First-principles data

formula & symmetry & case & method & remark & result \\
\hline
WMo3Se8 & P-6m2 & Cl substituting for Se (site 2 of 4), 12.5% Cl & r2SCAN+D3(BJ)+SOC & - & net spin moment of the cell 0.994 μB; largest spin moment on one atom 0.857 μB; largest orbital moment on one atom, in size 0.029 μB \\
MnNi3Zn2 & P-3m1, #164 & Al(Ni) (next to 1 Mn and 7 Zn), 1 in 18 & SOGGA & doubtful & net spin moment of the cell 25.28 μB \\
Cd4HgZn2S7 & Cm, #8 & Sb(S) (site 3 of 7), 1 in 21 & r2SCAN+D3(BJ) & - & net spin moment of the cell 1 μB; largest spin moment on one atom 0.265 μB \\
CuBC4N4 & P-43m, #215 & Ru(Cu), 1 in 4 & PBEsol & - & net spin moment of the cell 3 μB; largest spin moment on one atom 1.542 μB \\
C15 TiCo2 & Fd-3m, #227 & Au(Co), 1 in 16 & HISS & doubtful & net spin moment of the cell 11.37 μB \\
Zr3GeO8 & I-42m, #121 & Ca(Zr) (8-fold site), 1 in 6 & r2SCAN & - & net spin moment of the cell 2 μB; largest spin moment on one atom 0.244 μB \\
Al2BP2As & P3m1, #156 & neutral V(As), 54-atom cell & HSE06 & - & net spin moment of the cell 1 μB; largest spin moment on one atom 0.148 μB \\
GeAs2 & - & neutral As vacancy (site 4 of 4) in a sheet, 48-atom cell & WC & - & net spin moment of the cell 1 μB; largest spin moment on one atom 0.126 μB \\
MoO3-II & P2_1/m, #11 & Lu(Mo), 1 in 8 & r2SCAN+rVV10 & - & net spin moment of the cell 3 μB; largest spin moment on one atom 1.472 μB \\
WZ GaAs & - & Hf(Ga), 4.17% Hf & PBEsol & doubtful & net spin moment of the cell 0.490 μB; largest spin moment on one atom 0.123 μB \\
NaNb3O8 & Pmmn, #59 & Cl(O) (site 4 of 5), 1 in 32 & HSE06 & doubtful & net spin moment of the cell 0.500 μB; largest spin moment on one atom 0.056 μB \\
Ga6Al2Se5S3 & P3m1 & P substituting for S (site 2 of 3), 1 in 9 & LDA & doubtful & net spin moment of the cell 0.066 μB; largest spin moment on one atom 0.013 μB \\